Calculated properties

Q: What does PBE give for Li6LaYP4 [P2/m]?
A: The mean distance from the P site to its 10 nearest neighbours is 2.774 Å.